r2SCAN gives Sr6AlIr2O12 [C2/m] (at 600 K) a frequency at which the normalised accumulated lattice thermal conductivity for 100 nm crystallites reaches 50% of 66 cm-1 and a frequency at which the normalised accumulated lattice thermal conductivity for 100 nm crystallites reaches 90% of 225 cm-1.

r2SCAN gives orthorhombic Sm2TiO5 (at 600 K) a frequency at which the normalised accumulated lattice thermal conductivity for 100 nm crystallites reaches 50% of 65 cm-1 and a frequency at which the normalised accumulated lattice thermal conductivity for 100 nm crystallites reaches 90% of 291 cm-1.

r2SCAN predicts that spinel Y2MgS4 [Fd-3m] (at 600 K) has a frequency at which the normalised accumulated lattice thermal conductivity for 100 nm crystallites reaches 50% of 59 cm-1 and a frequency at which the normalised accumulated lattice thermal conductivity for 100 nm crystallites reaches 90% of 159 cm-1.

r2SCAN predicts that KBPO4F [Cc] (at 600 K) has a frequency at which the normalised accumulated lattice thermal conductivity for 100 nm crystallites reaches 50% of 277 cm-1 and a frequency at which the normalised accumulated lattice thermal conductivity for 100 nm crystallites reaches 90% of 637 cm-1.

r2SCAN+U predicts that SrLaNiRuO6 [Pc] (at 600 K) has a frequency at which the normalised accumulated lattice thermal conductivity for 100 nm crystallites reaches 50% of 61 cm-1 and a frequency at which the normalised accumulated lattice thermal conductivity for 100 nm crystallites reaches 90% of 221 cm-1.

r2SCAN gives Cu2Cr3SnS8 [R-3m] (at 600 K) a frequency at which the normalised accumulated lattice thermal conductivity for 100 nm crystallites reaches 50% of 61 cm-1 and a frequency at which the normalised accumulated lattice thermal conductivity for 100 nm crystallites reaches 90% of 151 cm-1.

r2SCAN+U gives MgMn(CO3)2 [R-3] (at 600 K) a frequency at which the normalised accumulated lattice thermal conductivity for 100 nm crystallites reaches 50% of 119 cm-1 and a frequency at which the normalised accumulated lattice thermal conductivity for 100 nm crystallites reaches 90% of 271 cm-1.

r2SCAN gives columbite-type MgV2O6 [Pbcn] (at 300 K) a frequency at which the normalised accumulated lattice thermal conductivity for 100 nm crystallites reaches 50% of 103 cm-1 and a frequency at which the normalised accumulated lattice thermal conductivity for 100 nm crystallites reaches 90% of 299 cm-1.

r2SCAN predicts that IrPSe [Pca2_1] (at 600 K) has a frequency at which the normalised accumulated lattice thermal conductivity for 100 nm crystallites reaches 50% of 99 cm-1 and a frequency at which the normalised accumulated lattice thermal conductivity for 100 nm crystallites reaches 90% of 156 cm-1.

r2SCAN+U predicts that CuCoPdO4 [Imma] (at 300 K) has a frequency at which the normalised accumulated lattice thermal conductivity for 100 nm crystallites reaches 50% of 97 cm-1 and a frequency at which the normalised accumulated lattice thermal conductivity for 100 nm crystallites reaches 90% of 299 cm-1.

r2SCAN predicts that AlB12C2 [Cm] (at 300 K) has a frequency at which the normalised accumulated lattice thermal conductivity for 100 nm crystallites reaches 50% of 248 cm-1 and a frequency at which the normalised accumulated lattice thermal conductivity for 100 nm crystallites reaches 90% of 453 cm-1.

r2SCAN gives xenotime YPO4 [I41/amd] (at 600 K) a frequency at which the normalised accumulated lattice thermal conductivity for 100 nm crystallites reaches 50% of 108 cm-1 and a frequency at which the normalised accumulated lattice thermal conductivity for 100 nm crystallites reaches 90% of 286 cm-1.

r2SCAN predicts that CaYbH2Cl2 [P4mm] (at 300 K) has a frequency at which the normalised accumulated lattice thermal conductivity for 100 nm crystallites reaches 50% of 70 cm-1 and a frequency at which the normalised accumulated lattice thermal conductivity for 100 nm crystallites reaches 90% of 189 cm-1.

r2SCAN gives Cu2Cr3HfSe8 [R-3m] (at 300 K) a frequency at which the normalised accumulated lattice thermal conductivity for 100 nm crystallites reaches 50% of 48 cm-1 and a frequency at which the normalised accumulated lattice thermal conductivity for 100 nm crystallites reaches 90% of 126 cm-1.

r2SCAN+U gives NaSmCoWO6 [P2_1] (at 300 K) a frequency at which the normalised accumulated lattice thermal conductivity for 100 nm crystallites reaches 50% of 60 cm-1 and a frequency at which the normalised accumulated lattice thermal conductivity for 100 nm crystallites reaches 90% of 186 cm-1.

r2SCAN predicts that La4MgSi3O13 [P6_3] (at 600 K) has a frequency at which the normalised accumulated lattice thermal conductivity for 100 nm crystallites reaches 50% of 56 cm-1 and a frequency at which the normalised accumulated lattice thermal conductivity for 100 nm crystallites reaches 90% of 459 cm-1.

r2SCAN gives Cu3VTe3Se [R3m] (at 300 K) a frequency at which the normalised accumulated lattice thermal conductivity for 100 nm crystallites reaches 50% of 44 cm-1 and a frequency at which the normalised accumulated lattice thermal conductivity for 100 nm crystallites reaches 90% of 90 cm-1.

r2SCAN gives Ca6SeS5 [C2/m] (at 300 K) a frequency at which the normalised accumulated lattice thermal conductivity for 100 nm crystallites reaches 50% of 107 cm-1 and a frequency at which the normalised accumulated lattice thermal conductivity for 100 nm crystallites reaches 90% of 212 cm-1.

r2SCAN gives SrWN3 [P1] (at 600 K) a frequency at which the normalised accumulated lattice thermal conductivity for 100 nm crystallites reaches 50% of 76 cm-1 and a frequency at which the normalised accumulated lattice thermal conductivity for 100 nm crystallites reaches 90% of 170 cm-1.

r2SCAN predicts that CuSc2B4O10 [P2_1/c] (at 600 K) has a frequency at which the normalised accumulated lattice thermal conductivity for 100 nm crystallites reaches 50% of 126 cm-1 and a frequency at which the normalised accumulated lattice thermal conductivity for 100 nm crystallites reaches 90% of 812 cm-1.

r2SCAN gives AgZn2AlO4 [I-42m] (at 300 K) a frequency at which the normalised accumulated lattice thermal conductivity for 100 nm crystallites reaches 50% of 91 cm-1 and a frequency at which the normalised accumulated lattice thermal conductivity for 100 nm crystallites reaches 90% of 188 cm-1.

r2SCAN predicts that Zn2AlCr3Se8 [R-3m] (at 300 K) has a frequency at which the normalised accumulated lattice thermal conductivity for 100 nm crystallites reaches 50% of 67 cm-1 and a frequency at which the normalised accumulated lattice thermal conductivity for 100 nm crystallites reaches 90% of 141 cm-1.

r2SCAN predicts that Co5MnSe8 [F-43m] (at 600 K) has a frequency at which the normalised accumulated lattice thermal conductivity for 100 nm crystallites reaches 50% of 65 cm-1 and a frequency at which the normalised accumulated lattice thermal conductivity for 100 nm crystallites reaches 90% of 147 cm-1.

r2SCAN+U predicts that MnHf(AsO4)2 [I-4m2] (at 300 K) has a frequency at which the normalised accumulated lattice thermal conductivity for 100 nm crystallites reaches 50% of 88 cm-1 and a frequency at which the normalised accumulated lattice thermal conductivity for 100 nm crystallites reaches 90% of 209 cm-1.